- outward diffusion of S at the Si-terminated MnP-type RhSi(011) surface, axes b < a < c, 1.3 S atoms/nm², from its most stable site 2.15 to 4.3 Å deep to that up to 2.15 Å deep: rev-vdW-DF2 (remark: not checked against measurements; a whole plane shifted sideways, so it may depend on the slab's size; a lower route may have been missed; the saddle leads to a state with a displaced host atom) overall barrier height excluding zero-point energy 1.78 eV
- 4H-SiC(0001), with one H on each top Si atom, etch step (*C)3Si• + CCl4(g) → (*C)3SiCl + CCl3(g) (the dangling bond taking Cl from CCl4), 0.98 nm² cell: HSE06-D3(BJ)//r2SCAN+rVV10 with a ωB97M-V cluster correction (remark: r2SCAN+rVV10 missed its lab check on barriers; no saddle was found; on the hexagonally stacked one of this polytype's two terraces; semilocal DFT tends to lower or remove radicals' barriers) effective barrier (largest energy rise from an earlier to a later state along the pathway, including desorption) 0.35 eV
- diffusion of subsurface C toward the stepped Ru(10$\bar{1}$5) surface, C areal density 1.0 nm⁻², from the energetically preferred site 2.15–4.3 Å below the surface to that in the top 2.15 Å: RPBE on rescaled rev-vdW-DF2 geometries (remark: the same calculation in rev-vdW-DF2 missed its lab check) overall barrier height excluding zero-point energy 1.51 eV
- GaN(0001), with three F for every four top Ga atoms, ligand transfer F* + Hacac → acac* + HF, which hands acac to a top Ga atom (originally bonded to 3 N and 3 F), 1.40 nm² cell: r2SCAN+rVV10 (remark: this method missed its lab check on barriers; a higher saddle may lie on the way; a more strongly bound state lies off this path; other bonds change too; the barrier may be largely the molecule's release from another site; the polar slab has an unscreened field) overall activation energy with desorption included, taken as the largest climb from any state to a later one 1.40 eV
- fluorine-terminated m-HfO$_{2}$($\bar{1}$11) with a F surface density of 18.3 nm⁻², ligand transfer F* + AlCl(CH3)2 → CH3* + AlFCl(CH3), which hands CH3 to a top Hf atom (originally bonded to 5 F and 3 O), surface area of 1.31 nm² per cell: RPBE//r2SCAN+rVV10 (remark: r2SCAN+rVV10 missed its lab check on barriers; a higher saddle may lie on the way; a more strongly bound state lies off this path; other bonds change too; the barrier may be largely the molecule's release from another site; the starting site has a lower form; the surface is metastable, as it has a lower form) overall activation energy with desorption included, taken as the largest climb from any state to a later one 1.19 eV
- outdiffusion of oxygen at the IrSi(011) surface with Si termination, b < a < c setting, least strongly bound O of an adlayer of 10.2 nm⁻² (8/cell), others kept on the surface, most stable subsurface site (≤ 2.15 Å deep) → most stable surface site: rev-vdW-DF2 (remark: not checked against measurements; the layer reconstructs the surface, and other reconstructions may be lower; a whole plane shifted sideways, so it may depend on the slab's size; the highest saddle may be that of a move along the surface; the saddle leads to a state with a displaced host atom) overall barrier height excluding zero-point energy 1.54 eV, zero-point energy (ZPE) contribution to the activation barrier -0.04 eV, ν$_{0}$(300 °C) 8.6e+12 s⁻¹
- β-Si3N4(0001) with 6.0 F and 6.0 NH per nm², etch step (*N)2(*NH)SiF + HF(g) + NH3(g) → (*N)(*NH)SiF2 + *NH + NH3(g) (HF breaking the Si-N back bond (to *N), with NH3 as the proton's relay), 1.50 nm² cell: HSE06-D3(BJ)//r2SCAN+rVV10 with a ωB97M-V cluster correction (remark: r2SCAN+rVV10 missed its lab check on barriers; a better way to the gas may need less) effective barrier (largest energy rise from an earlier to a later state along the pathway, including desorption) 1.22 eV
- NH$_{2}$/H-terminated AlN(10$\bar{1}$0), with one NH$_{2}$ per surface Al and one H per surface N, reaction N-H* + AlCl3 → N-AlCl2* + HCl (first ligand exchange), A = 0.93 nm² per surface cell: rev-vdW-DF2//r2SCAN+rVV10 (remark: r2SCAN+rVV10 missed its lab check on barriers; the path ends above the lowest product, and the step's own rise may be far lower) overall reaction barrier, maximum energy rise from any state to a subsequent state, including product desorption 1.29 eV
- inward migration of nitrogen at the Al/Ir-terminated (110) surface of IrAl, 5.9 nitrogen adatoms per square nanometer (3 per cell), all left on the surface but the most weakly bound, which moves from its best buried site no deeper than 2.15 Å to its best site 2.15 to 4.3 Å deep: BEEF-vdW on rescaled rev-vdW-DF2 geometries (remark: not checked against measurements; the layer reconstructs the surface, and other reconstructions may be lower) overall barrier height excluding zero-point energy 2.24 eV
- α-AlF3(11-20), ligand transfer F* + SiHCl(CH3)2 → Cl* + SiHF(CH3)2, which hands Cl to a top Al atom (originally bonded to 5 F), 1.39 nm² cell: RPBE//r2SCAN+rVV10 (remark: r2SCAN+rVV10 missed its lab check on barriers; a lower path may exist; a more strongly bound state lies off this path; the ligand ends on another atom) overall activation energy with desorption included, taken as the largest climb from any state to a later one 0.84 eV
- amorphous HfF4, ligand transfer F* + SiCl2(CH3)2 → Cl* + SiFCl(CH3)2, which hands Cl to a top Hf atom (originally bonded to 6 F), 1.39 nm² cell: r2SCAN+rVV10 (remark: this method missed its lab check on barriers; a more strongly bound state lies off this path; one site of one small amorphous model) overall activation energy with desorption included, taken as the largest climb from any state to a later one 0.75 eV
- outward diffusion of F at the Cu(100) surface, 1.7 F atoms/nm², from its most stable site 2.15 to 4.3 Å deep to that on the surface: r2SCAN+rVV10 on rescaled rev-vdW-DF2 geometries (remark: not checked against measurements; a lower route may have been missed; the saddle leads to a state with a displaced host atom) overall barrier height excluding zero-point energy 0.05 eV
- a-InGaZnO$_{4}$ at a surface coverage of 6.9 OH/nm², reaction O-H* + W(NtBu)2(NMe2)2 → O-W(NtBu)2(NMe2)* + HNMe2 (first ligand exchange), in-plane supercell area of 1.16 nm²: r2SCAN+rVV10 (remark: this method missed its lab check on barriers; one patch of a glass that a learned potential made) effective barrier with desorption included (largest climb from any state to a later one along the reaction path) 0.54 eV
- ScF$_{3}$(100) (5-fold-coordinated site), ligand transfer F* + SiHCl(CH3)2 → Cl* + SiHF(CH3)2, which hands Cl to a top Sc atom (originally bonded to 5 F), surface area of 1.62 nm² per cell: r2SCAN+rVV10 (remark: this method missed its lab check on barriers; a lower path may exist; a more strongly bound state lies off this path) overall activation energy with desorption included, taken as the largest climb from any state to a later one 0.74 eV
- hydroxylated wurtzite-structure ZnO(10$\bar{1}$0) slab with 3.0 on-top OH, 3.0 bridging OH and 3.0 H$_{2}$O per nm², reaction O-H* + BCl3 → O-BCl2* + HCl (first ligand exchange), A = 1.34 nm² per surface cell: ωB97M-V//r2SCAN+rVV10 (remark: r2SCAN+rVV10 missed its lab check on barriers; other bonds change too; the path ends above the lowest product, and the step's own rise may be far lower; the products lie above the transition state; the saddle covers only part of the step) overall reaction barrier, maximum energy rise from any state to a subsequent state, including product desorption 1.13 eV
- hydroxylated hexagonal La$_{2}$O$_{3}$(0001) at a coverage of 10.0 OH per nm², reaction O-H* + O-Ta(NMe2)4* → (O)2Ta(NMe2)3* + HNMe2 (later ligand exchange; following O-H* + Ta(NMe2)5 → O-Ta(NMe2)4* + HNMe2; the grafted Ta is bonded to one O of the surface), A = 1.20 nm² per surface cell: HSE06-D3(BJ)//r2SCAN+rVV10 (remark: r2SCAN+rVV10 missed its lab check on barriers; the path ends above the lowest product, and the step's own rise may be far lower) overall reaction barrier, maximum energy rise from any state to a subsequent state, including product desorption 1.09 eV
- SiO$_{2}$(101) surface (α-cristobalite) bearing 4.9 OH/nm² as single silanols, reaction O-H* + Co(acac)3 → O-Co(acac)2* + Hacac (first ligand exchange), A = 1.63 nm² per surface cell: HSE06-D3(BJ)//r2SCAN+rVV10 (remark: r2SCAN+rVV10 missed its lab check on barriers; the saddle may be that of another motion) overall reaction barrier, maximum energy rise from any state to a subsequent state, including product desorption 1.58 eV
- α-Al$_{2}$O$_{3}$(1$\bar{1}$02) covered by 4.1 terminal OH and 4.1 bridging OH groups per nm², etch step *Al + *OH + HCl(g) → *Al-Cl + H2O(g) (HCl turning OH into H2O), simulation cell of 1.22 nm²: RPBE//r2SCAN+rVV10 (remark: not checked against measurements; a better way to the gas may need less; no saddle was found) effective barrier (largest energy rise from an earlier to a later state along the pathway, including desorption) 0.92 eV
- bare GaAs(110), etch step (*As)2(*AsCl)GaCl → the surface without it + GaCl(g) (GaCl leaving; once the site has reacted with 1 Cl2), 1.35 nm² cell: rev-vdW-DF2//r2SCAN+rVV10 (remark: not checked against measurements; a spin crossing wasn't calculated; it's only for a move to another site; the saddle may be that of another motion) effective barrier (largest energy rise from an earlier to a later state along the pathway, including desorption) 2.11 eV
- hydroxylated anatase TiO2(001), with 4.7 terminal OH per nm², reaction O-H* + O-Ti(OMe)3* → (O)2Ti(OMe)2* + MeOH (later ligand exchange; following O-H* + Ti(OMe)4 → O-Ti(OMe)3* + MeOH; the grafted Ti is bonded to one O and one OH of the surface), 1.28 nm² cell: rev-vdW-DF2//r2SCAN+rVV10 (remark: r2SCAN+rVV10 missed its lab check on barriers; may be largely strain; other bonds change too) overall reaction barrier, maximum energy rise from any state to a subsequent state, including product desorption 1.10 eV
- inward diffusion of S at the Ti(0001) surface, 1.9 S atoms/nm², from its most stable site on the surface to that up to 2.15 Å deep: rev-vdW-DF2 (remark: not checked against measurements; magnetic, but relaxed without spin; a whole plane shifted sideways, so it may depend on the slab's size) overall barrier height excluding zero-point energy 1.55 eV
- H-covered Si$_{0.5}$Ge$_{0.5}$(100) surface (2×1, 1 H on each dimer atom), etch step (*Ge)2(*SiH)Ge• + ClF3(g) → (*Ge)2(*SiH)GeF + ClF2(g) (the dangling bond taking F from ClF3), simulation cell of 1.22 nm²: HSE06-D3(BJ)//r2SCAN+rVV10 (remark: this method missed its lab check on barriers; a structure isn't fully relaxed; no saddle was found; one random arrangement of the alloy; other bonds change too; semilocal DFT tends to lower or remove radicals' barriers) effective barrier (largest energy rise from an earlier to a later state along the pathway, including desorption) 2.50 eV
- RuAl(110) with 6.0 Cl per nm² on its terrace, etch step *RuCl3 + *Cl → RuCl4(g) (the Ru is an adatom, and takes Cl from the terrace), 1.00 nm² cell: rev-vdW-DF2//r2SCAN+rVV10 (remark: not checked against measurements; a structure isn't fully relaxed; its electronic state is in doubt; r2SCAN+rVV10's magnetism here may be an artefact; the open-shell product is less sure; the saddle may be that of another motion) overall activation energy with desorption included, taken as the largest climb from any state to a later one 4.73 eV
- β-ZrF4(100), ligand transfer F* + Al(CH3)3 → CH3* + AlF(CH3)2, which hands CH3 to a top Zr atom (originally bonded to 6 F), 1.54 nm² cell: RPBE//r2SCAN+rVV10 (remark: r2SCAN+rVV10 missed its lab check on barriers; a higher saddle may lie on the way; a lower path may exist; a more strongly bound state lies off this path) overall activation energy with desorption included, taken as the largest climb from any state to a later one 0.67 eV